DFT results

clean Mo(110), reaction MoCl3* → MoCl2* + Cl* (further dissociation; following MoCl5 → MoCl4* + Cl* and then MoCl4* → MoCl3* + Cl*; the grafted Mo is bonded to three Mo of the surface), 1.12 nm² cell by r2SCAN+rVV10 => Bader charge of the reacting Mo atom at the transition state 0.56 e, Bader charge of the reacting Cl atom at the transition state -0.65 e